Simulation summary

Compound, System, Theory, Remark, Ionization energy [eV]
GeSb2STe3, 2D form, DFT-LDA, doubtful, 5.30
Pb2SSe, "sheet, +0.5% biaxial strain in its plane", HSE06 hybrid DFT, doubtful, 4.62
hafnium disulphide, 2D form, DFT-LDA, -, 6.40
Hf3SeS5, 2D form, DFT (PBE), -, 6.13
GaSnSbS4, sheet, AM05, doubtful, 5.14
BiSBr, "sheet, +1.5% biaxial strain in its plane", DFT (PBEsol), -, 6.73
SnPtS4, "2D form, +1.2% biaxial strain in its plane", HSE06@PBE, -, 6.75
GeSb2Se2Te2, "2D form, +2.25% uniaxial strain along a shortest lattice vector", DFT-LDA, doubtful, 5.81
ordered ZrS1.5Se0.5, 2D form, r2SCAN+rVV10, -, 6.48
ordered PtSTe0.75Se0.25, 2D form, r2SCAN+rVV10, doubtful, 5.12
ordered In0.5Ga0.5S0.5Se0.5, 2D form, HSE03, -, 6.39
Zr3S2Se4, sheet, r2SCAN meta-GGA, doubtful, 5.98
AgCrP2Se6, "2D form, +2.4% uniaxial strain in its plane, at right angles to a shortest lattice vector", DFT (PBEsol), -, 5.38
molybdic oxide, "2D form, +1% uniaxial strain in its plane, at right angles to a shortest lattice vector", DFT (PBE), -, 8.57
boron nitride, "2D form, -0.75% biaxial strain in its plane", DFT (PBEsol), -, 5.86
Bi4Sb2Te9, "sheet, +1% biaxial strain in its plane", PBE+D3, doubtful, 5.21
indium monoiodide, 2D form, HSE06@PBE, -, 5.02
WSSe, "2D form, +4% uniaxial strain along a shortest lattice vector", WC, -, 5.39
Bi2SeTe2, sheet, r2SCAN meta-GGA, doubtful, 6.13
ordered W0.5Mo0.5Te2, 2D form, DFT (PBE), -, 4.79
ordered ZrPtTe1.5Se2.5, 2D form, HSE06 hybrid DFT, "doubtful: the step to a band edge, which was taken from another method's bands, may not hold here", 4.99
GaSe, "sheet, on the lattice of GaS", HSE06@PBE, -, 6.21
Sb3GaSe4Te2, 2D form, PBE0@PBE, doubtful, 5.78
ordered Sn0.5Ge0.5SSe, "2D form, -1% uniaxial strain along a shortest lattice vector", DFT (PBEsol), -, 5.69
GaS, "sheet, +2.4% biaxial strain in its plane", PBE0, -, 7.06
molybdenum(IV) sulfide, 2D form, HSE06@PBE, -, 6.04
tin monotelluride, "2D form, +0.75% uniaxial strain in its plane, at right angles to a shortest lattice vector", RPBE, "doubtful: the k-points may have missed a band edge, or a crossing of bands", 3.80
ordered W0.5Mo0.5S2, 2D form, r2SCAN meta-GGA, -, 5.99
Sn2VS4Se2, sheet, DFT (PBE), doubtful, 5.87
WS2, "sheet, +1% biaxial strain in its plane", DFT (PBE), -, 5.66
ordered MoS1.5Se0.5, 2D form, DFT (PBE), doubtful, 5.96
ordered PtSe1.5S0.5, 2D form, r2SCAN meta-GGA, -, 6.11